First-principles data

rev-vdW-DF2 gives the C penetration TS at RhAl(110) (Al/Rh-terminated) (θ_C = 1.3 atoms/nm², between the lowest energy minima in the depth ranges 0–2.15 Å and 2.15–4.3 Å) a frozen-host vibration frequency of the carbon atom for the softer of its two modes transverse to the path of 493 1/cm and a frozen-host vibration frequency of the carbon atom for the harder of its two modes transverse to the path of 766 1/cm. rev-vdW-DF2 gives subsurface carbon occupying an interstitial position in Ru(101̄0) (C in its lowest-energy position at depths up to 2.15 Å, 1.4 atoms nm⁻²) a C vibrational frequency (lowest of three modes, frozen lattice) of 362 1/cm, a C vibrational frequency (second highest of three modes, frozen lattice) of 460 1/cm and a ν_max(C) (highest of 3 modes, fixed host) of 725 1/cm. r2SCAN predicts that an extra C atom in amorphous Ta4N5 (in one cell, at the most stable site, with nearby atoms Ta 2.08, Ta 2.13, Ta 2.13, Ta 2.19, Ta 2.32 Å away) (remark: a learned potential made the glass) has a C vibrational frequency (frozen host, lowest of three modes) of 413 1/cm, a second-highest of the three vibrational frequencies of C in the frozen host of 683 1/cm and a carbon vibrational wavenumber in the fixed host (highest of three modes) of 782 1/cm. rev-vdW-DF2 gives the C penetration TS at CoSi₂(110) (Co/Si-terminated) (C areal density 1.2 nm⁻², path endpoints: lowest-energy sites on the surface and up to 2.15 Å below it) a frozen-host vibration frequency of the carbon atom for the softer of its two modes transverse to the path of 434 1/cm and a frozen-host vibration frequency of the carbon atom for the harder of its two modes transverse to the path of 729 1/cm. rev-vdW-DF2 predicts that the C/Rh(110) penetration TS (C areal density 1.6 nm⁻², path endpoints: lowest-energy sites on the surface and up to 2.15 Å below it) has a frozen-host vibration frequency of the carbon atom for the softer of its two modes transverse to the path of 474 1/cm and a frozen-host vibration frequency of the carbon atom for the harder of its two modes transverse to the path of 636 1/cm. rev-vdW-DF2 predicts that Si-terminated TaSi₂(101̄2) with subsurface interstitial C (C in its lowest-energy position at depths up to 2.15 Å, 1.0 atoms nm⁻²) has a C vibrational frequency (lowest of three modes, frozen lattice) of 336 1/cm, a C vibrational frequency (second highest of three modes, frozen lattice) of 478 1/cm and a ν_max(C) (highest of 3 modes, fixed host) of 805 1/cm. rev-vdW-DF2 predicts that subsurface interstitial C under the Co/Si-terminated CoSi(100) surface (1.3 C atoms/nm², most stable site 2.15 to 4.3 Å deep) has a C vibrational frequency (lowest of three modes, frozen lattice) of 494 1/cm, a C vibrational frequency (second highest of three modes, frozen lattice) of 611 1/cm and a ν_max(C) (highest of 3 modes, fixed host) of 848 1/cm. rev-vdW-DF2 predicts that atomic C on the Si-terminated NiSi2(111) surface (2.0 C atoms/nm², most stable site) has a C vibrational frequency (lowest of three modes, frozen lattice) of 498 1/cm, a C vibrational frequency (second highest of three modes, frozen lattice) of 508 1/cm and a ν_max(C) (highest of 3 modes, fixed host) of 511 1/cm. rev-vdW-DF2 gives interstitial C in the subsurface of Al/Ni-terminated NiAl(110) (energetically most favourable site 2.15–4.3 Å into the slab, at 1.4 C atoms per square nanometre) (remark: a whole plane shifted sideways, so it may depend on the slab's size) a C vibrational frequency (lowest of three modes, frozen lattice) of 497 1/cm, a C vibrational frequency (second highest of three modes, frozen lattice) of 559 1/cm and a ν_max(C) (highest of 3 modes, fixed host) of 803 1/cm. rev-vdW-DF2 gives Si-terminated IrSi(011) with subsurface interstitial C (axes b < a < c, 1.3 C atoms/nm², most stable site up to 2.15 Å deep) (remark: a whole plane shifted sideways, so it may depend on the slab's size) a C vibrational frequency (lowest of three modes, frozen lattice) of 363 1/cm, a C vibrational frequency (second highest of three modes, frozen lattice) of 517 1/cm and a ν_max(C) (highest of 3 modes, fixed host) of 804 1/cm. rev-vdW-DF2 gives atomic C on the Si-terminated tetragonal WSi2(112) surface (C at 1.2 at./nm², strongest binding site) a C vibrational frequency (lowest of three modes, frozen lattice) of 443 1/cm, a C vibrational frequency (second highest of three modes, frozen lattice) of 521 1/cm and a ν_max(C) (highest of 3 modes, fixed host) of 807 1/cm. r2SCAN predicts that an extra C atom in amorphous Ta36Si14N50 (in one cell, at the highest saddle of the easiest endless path, with nearby atoms Si 1.84, Ta 2.03, Ta 2.11, Ta 2.37 Å away) (remark: a learned potential made the glass; no mode is imaginary here, as the unstable one also moves the host) has a C vibrational frequency (frozen host, lowest of three modes) of 245 1/cm, a second-highest of the three vibrational frequencies of C in the frozen host of 652 1/cm and a carbon vibrational wavenumber in the fixed host (highest of three modes) of 756 1/cm. rev-vdW-DF2 gives interstitial C in the subsurface of Ni/Si-terminated NiSi(111) (axes b < a < c, 1.3 C atoms/nm², most stable site 2.15 to 4.3 Å deep) a C vibrational frequency (lowest of three modes, frozen lattice) of 487 1/cm, a C vibrational frequency (second highest of three modes, frozen lattice) of 565 1/cm and a ν_max(C) (highest of 3 modes, fixed host) of 705 1/cm. rev-vdW-DF2 predicts that subsurface carbon occupying an interstitial position in Ir(111) (energetically most favourable site 2.15–4.3 Å into the slab, at 1.7 C atoms per square nanometre) has a C vibrational frequency (lowest of three modes, frozen lattice) of 589 1/cm, a C vibrational frequency (second highest of three modes, frozen lattice) of 590 1/cm and a ν_max(C) (highest of 3 modes, fixed host) of 608 1/cm. rev-vdW-DF2 predicts that the transition state for diffusion of C into the Ru/Si-terminated CsCl-type RuSi(110) surface (θ_C = 1.4 atoms/nm², between the lowest energy minima in the depth ranges 0–2.15 Å and 2.15–4.3 Å) has a frozen-host vibration frequency of the carbon atom for the softer of its two modes transverse to the path of 692 1/cm and a frozen-host vibration frequency of the carbon atom for the harder of its two modes transverse to the path of 781 1/cm. rev-vdW-DF2 gives subsurface carbon occupying an interstitial position in W(110) (C in its lowest-energy position at depths up to 2.15 Å, 1.8 atoms nm⁻²) a C vibrational frequency (lowest of three modes, frozen lattice) of 518 1/cm, a C vibrational frequency (second highest of three modes, frozen lattice) of 548 1/cm and a ν_max(C) (highest of 3 modes, fixed host) of 872 1/cm. rev-vdW-DF2 gives C/Mo(110) (C at 1.8 at./nm², strongest binding site) a C vibrational frequency (lowest of three modes, frozen lattice) of 179 1/cm, a C vibrational frequency (second highest of three modes, frozen lattice) of 552 1/cm and a ν_max(C) (highest of 3 modes, fixed host) of 585 1/cm. rev-vdW-DF2 gives interstitial C in the subsurface of Al/Sc-terminated Al₃Sc(111) (energetically most favourable site 2.15–4.3 Å into the slab, at 1.1 C atoms per square nanometre) (remark: run without spin, though it may be magnetic) a C vibrational frequency (lowest of three modes, frozen lattice) of 562 1/cm, a C vibrational frequency (second highest of three modes, frozen lattice) of 568 1/cm and a ν_max(C) (highest of 3 modes, fixed host) of 581 1/cm. rev-vdW-DF2 gives C adsorbed on Al-terminated RuAl(100) (C at 1.4 at./nm², strongest binding site) a C vibrational frequency (lowest of three modes, frozen lattice) of 405 1/cm, a C vibrational frequency (second highest of three modes, frozen lattice) of 491 1/cm and a ν_max(C) (highest of 3 modes, fixed host) of 493 1/cm.